DFT-PBEsol predicts that PbIn(010) surface [#12] (slab thickness = 10.3 Å) has a work function of 3.89 eV.

AM05 gives a neutral vacancy on the O sublattice (site 3 of 4) in zinc metasilicate (ZnSiO3) [#44] (30-atom simulation cell) a calculated widest gap near the Fermi level of 2.271 eV and a calculated gap between filled and empty levels of 2.271 eV.